First-principles data

compound & symmetry & system & functional & remark & result \\
\hline
monoclinic ZrO2 & P21/c & Ge on Zr's site, charge +1, spin 1/2, about C1 symmetry, nucleus: O with 4 Zr at 2.15 to 2.29 Å, 2.53 Å from the atom with the most spin & PBEsol on HSE06 geometries & the sign means little, as η is near 1 & C$_Q$(¹⁷O) -0.56 MHz \\
InGaZnO$_4$ (indium gallium zinc oxide) & P2/m, #10 & S substitutional on O (S$_\text{O}$), Ga and Zn ordered in rows, charge +1, spin 1/2, on the O site with 2 Ga and 2 Zn at a mean 2.03 Å, about Cs symmetry, nucleus: O with 1 Ga at 1.87 Å and 2 Zn at 1.99 to 2.00 Å, 2.78 Å from the atom with the most spin, mean of 2 alike & r²SCAN on HSE06 geometries & this charge is never the stable one & C$_Q$(¹⁷O) 3.58 MHz; local spin population from Voronoi analysis 0.092 electrons \\